Computed values

Substitutional bromine on the oxygen site in WO3 (tungsten(VI) oxide) (#14) (site 4e (2 × W, mean bond length 1.97 Å)) was studied in DD-RSH-CAM (remark: this charge state isn't settled), where its distance from the Br atom to its nearest neighbour, W (charge 0) equals 2.50 Å and its displacement of the Br atom from the lattice site (charge 0) equals 0.80 Å.